Calculations on the reaction O-Mo(NtBu)2(NMe2)* + O → O-Mo(NtBu)2(NMeCH2)* + OH (hydrogen abstraction by a radical; following O-H* + Mo(NtBu)2(NMe2)2 → O-Mo(NtBu)2(NMe2)* + HNMe2; the grafted Mo is bonded to one O of the surface) on hydroxylated α-cristobalite SiO2(101) with 4.9 single silanols per nm² (1.63 nm² cell) with RPBE//r2SCAN+rVV10 (remark: not checked against measurements) yield a reaction energy from separated reactants to separated products of -0.57 eV and a reaction energy at the most stable site found, from separated reactants to separated products of -0.81 eV.
Calculations on the reaction Ru(EtCp)(dmpd) → C14H19Ru* + H* (by C-H scission; Ru(EtCp)(dmpd) = (2,4-dimethylpentadienyl)(ethylcyclopentadienyl)ruthenium) at a full inhibitor layer of acetic acid (bound by AcOH → C2H3O2* + ½ H2; 7.6 per nm²), less one molecule per cell, on clean ruthenium (0001) surface (1.57 nm² cell) with optB88-vdW//r2SCAN+rVV10 (remark: not checked against measurements; a product has no bond to the surface, and might desorb) yield an E(adsorbed products) − E(separated reactants) of 0.46 eV.
With RPBE//r2SCAN+rVV10, we obtain for the etch step (*Si)SiF3 + F(g) → *Si• + SiF4(g) (F• breaking the last Si-Si back bond; once the site has reacted with 2 F2) on mono-F-terminated Si(100)-(2×1) (one F bonded to each dimer atom) (1.18 nm² cell) (remark: not checked against measurements) a reaction energy from the separated reactants to the separated products of -5.11 eV.
Calculations on *CH2CO → *CHCO + *H over Mo(110) with RPBE//rev-vdW-DF2 (remark: not checked against measurements) yield a ΔE_rxn (species adsorbed separately) of -0.59 eV.
With RPBE//rev-vdW-DF2, we obtain for the bond-breaking step that turns adsorbed CH2NH2 into adsorbed CHNH2 plus hydrogen adatom on Hf/N-terminated HfN(100) (remark: not checked against measurements; the program warned about an electronic state) a ΔE_rxn (species adsorbed separately) of 1.12 eV.
Calculations on the reaction N-H* + N-SiH2I* → (N)2SiH2* + HI (later ligand exchange; following N-H* + SiH2I2 → N-SiH2I* + HI; the grafted Si is bonded to one NH of the surface) on β-Si3N4(0001) with 6.0 NH2 and 6.0 NH per nm² (1.50 nm² cell) with r2SCAN+rVV10 (remark: not checked against measurements) yield a ΔE to the non-interacting products (reaction energy) of 1.08 eV, an energy of reaction to the adsorbed products (desorption not included) of 0.02 eV and a product desorption energy of 1.06 eV.
Calculations on the reaction HfCpCl3 → HfCl3* + C5H5* (HfCpCl3 = trichloro(cyclopentadienyl)hafnium) at a full inhibitor layer of aniline (bound by aniline → C6H6N* + ½ H2; 5.4 per nm²), less one molecule per cell, on clean copper (111) surface (1.48 nm² cell) with optB88-vdW//r2SCAN+rVV10 (remark: not checked against measurements) yield an E(adsorbed products) − E(separated reactants) of 1.57 eV.
With r2SCAN+rVV10//rev-vdW-DF2, we obtain for the reaction Ti(CH3CH(CH3)O)(NH2)* → Ti(CH3CH(CH3)O)* + NH2* on N/Ti-terminated TiN(100) (remark: this method puts whole depositions too far uphill) a ΔE_rxn (species adsorbed separately) of 1.91 eV.